Computed values

[CHGNet 0.3.0 (machine-learned potential)] Co5Pd [No. 164]: average volume per atom = 12 Å³ per atom